activated complex through which RuOF4 and SiH2Cl2 exchange ligands in the gas phase to form RuH(O)F3 and SiHCl2F, singlet-state reaction by ωB97X-D3(BJ) => Si-F distance (forming bond) 2.04 Å, Si-F Mayer bond order (forming bond) 0.36
post-reaction complex of the silylation ZrF4 + Si2Cl6 → Zr(SiCl3)F3 + SiCl3F in the gas phase, singlet state by ωB97X-D3(BJ) => Si-F distance (bond that the reaction forms) 1.62 Å, Si-F Mayer bond order (bond that the reaction forms) 0.95
first transition state in the aqueous cleavage of the Si-F bond of Si(OH)3-F by water, 2 further explicit waters, in pure water, associative path; at this point: Si-O forms by B3LYP-D4/C-PCM => Si-F distance (bond to the leaving group) 1.645 Å, magnitude of the imaginary frequency 150 cm-1, Si-O distance (forming bond) 2.257 Å, angle between the forming bond and the bond to the leaving group 179 degrees
activated complex through which GaF3 and SiH2I2 exchange ligands in the gas phase to form GaF2I and SiH2FI, singlet-state reaction by ωB97X-D3(BJ) => Si-F distance (forming bond) 1.82 Å, Si-F Mayer bond order (forming bond) 0.61
product complex of the gas-phase ligand exchange RuF5 + SiH3N(CH3)2 → Ru(N(CH3)2)F4 + SiH3F, quartet state by ωB97X-D3(BJ) => Si-F distance (bond that the reaction forms) 1.68 Å, Si-F Mayer bond order (bond that the reaction forms) 0.77
the transition state of the gas-phase ligand exchange TiF4 + SiCl(CH3)3 → TiClF3 + SiF(CH3)3, singlet path by ωB97X-D3(BJ) => Si-F distance (forming bond) 1.93 Å, Si-F Mayer bond order (forming bond) 0.46